DFT results

## pseudomorphic In0.5Ga0.5As on InP(001), model's 32 In atoms bonded to four P in the InP in a stack
PBEsol on HSE06 geometries results
remark: atoms' shifts narrowly missed their lab check; one small model of the interface; the alloy is an ordered stand-in; includes this model's interface dipole
mean initial-state In 3d binding-energy shift (relative to the mean line inside the In0.5Ga0.5As): 0.05 eV
lowest initial-state In 3d binding-energy shift (relative to the mean line inside the In0.5Ga0.5As): 0.03 eV
highest initial-state In 3d binding-energy shift (relative to the mean line inside the In0.5Ga0.5As): 0.07 eV

## amorphous SiOCN with 11 at.% H (Si40O40N18C10H14 model), reaction Si-N + H2O → Si-OH + H-N of one molecule with one Si-N bond, lowest value found among bonds of this type
r²SCAN on r²SCAN+rVV10 geometries results
remark: barely checked against measurements; the glass is a bond-switching model; probably about 0.2 eV too low, to judge by coupled cluster on molecules; the attacked bond doesn't fully break
transition-state energy (relative to the free gas and the empty glass): 0.33 eV

## monoclinic hafnium oxide (space group P21/c), substitutional Au impurity at the Hf site (AuHf), charge -2, spin 1/2, about C1 symmetry, nucleus: Hf with 7 O at 1.99 to 2.27 Å, 3.66 Å from the atom with the most spin
HSE06 results
remark: hardly checked against measurements for such a metal; the isotropic part lacks core polarization
isotropic ¹⁷⁷Hf hyperfine coupling a: 8.51 MHz
axial ¹⁷⁷Hf hyperfine coupling b (A∥ = a + 2b): 0.74 MHz

## *SiSiSi → *Si2 + *Si over Mo(321)
rev-vdW-DF2 results
remark: this method missed its lab check; an adsorbate's atoms are at most weakly bonded to each other
activation barrier from the adsorbed reactant: 0.38 eV

## copper dialuminide (space group I4/mcm), O hopping between interstitial positions
r²SCAN+rVV10 on rescaled r²SCAN geometries results
remark: not checked against measurements
migration barrier for diffusion along [001] (without zero-point energy): 1.40 eV
migration barrier for diffusion along [001] (with zero-point energy from r2SCAN): 1.38 eV

## diamond cubic Si (space group Fd-3m), Ge on Si's site next to Zn on Si's site, charge 0, spin 1, about Cs symmetry, nucleus: Zn with 3 Si at 2.33 to 2.44 Å and 1 Ge at 2.50 Å, part of the defect, 2.5 Å from the atom with the most spin
DD-PBE0 on HSE06 geometries results
remark: the ground state is unsure; the isotropic part lacks core polarization
isotropic ⁶⁷Zn hyperfine coupling a: -11.5 MHz
axial ⁶⁷Zn hyperfine coupling b (A∥ = a + 2b): -4.35 MHz

## tetragonal rutile tin dioxide, substitutional Fe impurity at the Sn site (FeSn), charge +1, spin 3/2, about D2h symmetry, nucleus: Sn with 6 O at 2.06 to 2.08 Å, 5.74 Å from the atom with the most spin, mean of 8 alike
PBEsol on HSE06 geometries results
remark: the ground state is unsure; the isotropic part lacks core polarization
isotropic ¹¹⁹Sn hyperfine coupling a: -0.53 MHz
axial ¹¹⁹Sn hyperfine coupling b (A∥ = a + 2b): -0.12 MHz

## boron adatom on iridium (111)
PBEsol results
remark: not checked against measurements
adsorption energy from the free atom (negative if bound): -6.930 eV

## gas-phase DEA reaction HfCl3 + e⁻ → HfCl2 + Cl⁻
CCSD(T)//ωB97X-D3(BJ) results
remark: not checked against measurements; spin-contaminated
thermochemical threshold energy at 0 K: 1.57 eV

## Lu-doped anatase TiO2 with 2 Lu substituting for Ti and 1 oxygen vacancy per 8 formula units, most stable ordering identified (P1), optimized at zero stress, undistorted anatase axes labeled so that a ≤ b, single-domain state at 0 K and fixed strain
r²SCAN+rVV10 with PBEsol's Born charges and ε∞ results
remark: this method missed its lab check; the anatase cell is probably only metastable; the anatase cell is partly reconstructed
lowest principal static permittivity: 14.6
middle principal static permittivity: 22.8
highest principal static permittivity: 23.8

## gas-phase dissociation Ta(NEt)I3 → Ta(NEt)I2 + I
PBE0-D3(BJ)//ωB97X-D3(BJ) results
remark: not checked against measurements
bond dissociation energy at 0 K: 3.53 eV

## a free-standing (101) film of 6 cation layers cut from tetragonal (P42/nmc) HfO2, indexed on a 3.6 × 3.6 × 5.2 Å cell, bare, doped with 1 La for Hf and 1 interstitial H per 45 Å² cell, dopants in the outermost cation layer
PBEsol on r²SCAN+rVV10 geometries results
remark: not checked against measurements; the doped film is only metastable
solution energy (taking up hexagonal La2O3 and H2O and giving off monoclinic HfO2): -2.334 eV per La
change on doping in the vacuum-level step (face near the dopants minus far face): -1.27 eV

## NH2/NH-terminated amorphous Si3N4 (4.3 NH2/nm², 4.3 NH/nm²), reaction N-H* + MoO2(acac)2 → N-MoO2(acac)* + Hacac (MoO2(acac)2 = bis(acetylacetonato)dioxomolybdenum) at a full inhibitor layer of acetylacetone (enol) (bound by Hacac + NH2* → C5H7O2* + NH3; 3.4 per nm²), less one molecule per cell,, 10 Pa gas pressure, 1.16 nm² cell
transition-state theory on HSE06-D3(BJ)//r²SCAN+rVV10 results
remark: not checked against measurements; its edge-sharing tetrahedra may be unusually reactive; one patch of a glass that a learned potential made; the slab has a lower form; with estimated vibrations
log10 of the reverse rate constant in s⁻¹ (250 °C): 3.2
log10 of the reaction probability per collision (250 °C): -17.9

## clean C54 TiSi2(001) surface, O atom (bonded to C, and to Si and Ti of the surface) of intact adsorbed acetone, adsorbed at an areal density of 0.64/nm²
r²SCAN ΔSCF on r²SCAN+rVV10 geometries results
remark: its lab check passed, but had no case like this; the thin slab distorts; the surface is metastable, as it has a lower form
core-level O 1s binding energy (from the Fermi level, calibrated to one measured line): 531.75 eV

## rutile magnesium fluoride (space group P42/mnm), substitutional Fe impurity at the Mg site (FeMg)
DD-RSH-CAM results
remark: less sure for a partly filled d or f shell; the carriers may be the host's own; a charge may not be stable; the host's gap may be too wide; this method missed its lab check
transition level above valence band (+3/+1): 1.91 eV
transition level below conduction band (+3/+1): 12.30 eV

## 2H-aluminum nitride, substitutional Mo impurity at the Al site (MoAl), within the relaxation time approximation at 300 K, 1 × 10^20 defects per cm^3, each with charge +1 and 2 unpaired electrons, no scattering by free carriers
r²SCAN + T-matrix and Boltzmann transport results
remark: this method missed its lab check on dopants that give free carriers; the defect's scattering is probably a little low; leaves out scattering by the defect's spin or reorientation
phonon frequency (below which 50% of the heat is carried): 5.9 THz
phonon mean free path (below which 50% of the heat is carried): 81 nm

## α-cristobalite SiO2(101) with 4.9 single silanols per nm², reaction O-[C3H9Si]* + MoO2Cl2 → O-MoOCl2(O[C3H9Si])* at a full inhibitor layer of (dimethylamino)trimethylsilane (bound by SiMe3(NMe2) + H* → SiC3H9* + C2H7N; 2.5 per nm²), 1.63 nm² cell, gas at 10 Pa
transition-state theory on HSE06-D3(BJ)//r²SCAN+rVV10 results
remark: not checked against measurements; the product can fall back, so it assumes a further step that takes 1 s; with estimated vibrations
log10 of the net rate per site in s⁻¹, ignoring competing reactions (250 °C): -16.2
log10 of the net rate per site in s⁻¹, ignoring competing reactions (400 °C): -13.0
log10 of the net rate per site in s⁻¹, ignoring competing reactions (550 °C): -11.7

## Bi-for-W substitution in a freestanding 2H-phase WSe2 monolayer
rev-vdW-DF2 results
remark: not checked against measurements
formation energy when neutral (from solid Bi and bcc W): 4.81 eV

## the gas-phase reaction BiH2(OMe) → BiH + MeOH
PBE0-D3(BJ) results
magnitude of the transition state's imaginary frequency: 1440 cm-1
Bi-H distance in the transition state (breaking bond): 1.864 Å
Bi-O distance in the transition state (breaking bond): 2.262 Å
O-H distance in the transition state (forming bond): 1.421 Å

## otherwise clean Si(001)-2×1, with its top two layers of Ge, reaction H* + H* → H2(g) (recombinative desorption) at neighbouring atoms of two dimers in one row (Ge-H and Ge-H), 2.36 nm² supercell
r²SCAN+rVV10 results
remark: not checked against measurements; the reference surface relaxed to a lower form
reaction energy (to the separated products): 0.95 eV
reaction energy (to the adsorbed products, before desorption): 0.87 eV
desorption energy of the gaseous product: 0.08 eV

## CCN* → CN* + C* on Al-terminated Al3Ti(110)
harmonic transition-state theory on optB88-vdW//rev-vdW-DF2 results
remark: the same calculation in rev-vdW-DF2 missed its lab check on barriers; a much lower path may exist
log10 of the forward rate constant in s⁻¹ (200 °C): -6.8
log10 of the forward rate constant in s⁻¹ (300 °C): -3.3
log10 of the forward rate constant in s⁻¹ (400 °C): -0.9
log10 of the backward rate constant in s⁻¹ (300 °C, per site at unit coverages): 6.7

## amorphous mixed oxide of indium, gallium and zinc in the atomic proportions 2:1:1, In atom (with a share of the trapped electrons; neighbours O at 2.15, 2.19, 2.23, 2.36 and 2.64 Å; nearest metal In at 3.07 Å; 3.87 Å from the defect) at interstitial H (charge -1; as a hydroxyl; nearest metals Ga at 2.5 Å, Ga at 2.6 Å, In at 2.8 Å, Ga at 3.1 Å and Ga at 3.1 Å)
r2SCAN results
remark: such values missed their lab check, which had only other elements; a learned potential made the glass; it may ionize in a larger cell; metals trap two of the electrons, and in HSE06 such forms are almost never as stable as charge +1; includes a lasting rearrangement of the glass; the sign means little, as η is near 1
quadrupole coupling C_Q of ¹¹⁵In: 207 MHz
field-gradient asymmetry η: 0.90

## a-InGaZnO4 obtained at a quenching rate of 270 K ps⁻¹, O atom (of a hydroxyl; neighbours Ga at 1.85 Å (which has 4 O), In at 2.21 Å (5 O); H at 0.967 Å; 0.97 Å from the defect) at interstitial H (charge +1; as a hydroxyl; nearest metals Ga at 2.5 Å, In at 2.7 Å, Zn at 3.0 Å, In at 3.2 Å and Ga at 3.6 Å)
r2SCAN results
remark: such values missed their lab check; a learned potential made the glass; the sign means little, as η is near 1
quadrupole coupling C_Q of ¹⁷O: 7.03 MHz
field-gradient asymmetry η: 0.97

## amorphous mixed oxide of indium, gallium and zinc in the atomic proportions 1:3:6, Zn atom (bonded to 5 O; 3.06 Å from the defect) at interstitial H (charge -1; as H on metal; nearest metals Ga at 1.6 Å, Ga at 2.3 Å, Zn at 2.6 Å, Zn at 3.1 Å and Zn at 3.3 Å)
r2SCAN results
remark: not checked against measurements; a learned potential made the glass; usually not the lowest form at this charge; without the cell's charged background, about 0.2 eV higher per unit of positive charge; with the core hole its sign may differ
initial-state Zn 1s binding-energy shift (relative to its element's mean in the defect-free film): -0.51 eV
initial-state Zn 1s binding-energy shift (relative to the same atom without the defect): 0.07 eV